formula, symmetry, case, functional, scalar surface stress ½ Tr f (positive if tensile) [N/m]
monoclinic Ca₆OZn₂, "P2₁/c, no. 14", "(010) face, top layer Ca, then Ca and Zn", r²SCAN, 0.6
orthorhombic Ge₂IrTb, "Immm, no. 71", "(103) face, top layer TbGe₂, then 2 Ge", r²SCAN, 1.7
triclinic MoO₆Sb₂, "P1̄, no. 2", "(100) face, top layer Sb, then O and O", r²SCAN, -0.3
monoclinic CrRh₂Se₄, "C2/m, no. 12", "(001) face, top layer a half layer of Se, then a half layer of Cr, a half layer of Se and Rh", r²SCAN, 0.7
orthorhombic Ag₂CdS₂Se₂Si, "Fmm2, no. 42", "(010) face, top layer a half layer of Ag, then Se", r²SCAN, 0.5
Z phase (CrNNb), -, "(110) face, top layer CrNNb, then CrNNb", r²SCAN, 2.0
monoclinic lutetium thiophosphate (LuPS₄), "P2₁/c, no. 14", "(010) face, top layer a half layer of S, then a half layer of S, Lu, PS, 2 S, PS, Lu, 2 S, 2 S and Lu", r²SCAN+rVV10, -0.2
triclinic Rb₂UO₂Cl₄·2H₂O, "P1̄, no. 2", "(010) face, top layer Cl, then H", r²SCAN, 0.2
VFe2B4, Immm, "(112) surface, ending in B over FeB", r²SCAN, 4.3
FeCr2Se4, C2/m, "(100) surface, ending in Cr over Se", r²SCAN, -0.2
monoclinic F₆Ga₂Mg, "C2/c, no. 15", "(010) face, top layer 2 F, then 2 F and Mg", r²SCAN, -0.3
tetragonal InNi₂Zr₂, "P4/mbm, no. 127", "(100) face, top layer Zr, then Ni", r²SCAN, 0.6